Calculated properties

a free-standing (112) film of 8 cation layers cut from tetragonal (P42/nmc) Hf0.5Zr0.5O2, indexed on a 3.6 × 3.6 × 5.2 Å cell, Hf and Zr in alternate planes, at -3% biaxial strain, bare
functional: PBEsol on r2SCAN+rVV10 geometries
remark: not checked against measurements
energy of the equally strained crystal that it was cut from relative to the bulk monoclinic (P21/c) phase without strain: 161.5 meV per cation

unsupported (011) nanosheet comprising 8 cationic layers of orthorhombic Pca21-ZrO2, polar axis: c, biaxial strain: -1.5%, adsorbates: none, face labels: by as-cut polarization
functional: one-shot HSE06 on r2SCAN+rVV10 orbitals and geometries
remark: not checked against measurements
energy of the equally strained crystal that it was cut from relative to the bulk monoclinic (P21/c) phase without strain: 76.9 meV per cation

a free-standing (112) film of 8 cation layers cut from tetragonal (P42/nmc) HfO2, indexed on a 3.6 × 3.6 × 5.2 Å cell, at -3% biaxial strain, bare
functional: r2SCAN+rVV10
remark: not checked against measurements
energy of the equally strained crystal that it was cut from relative to the bulk monoclinic (P21/c) phase without strain: 193.5 meV per cation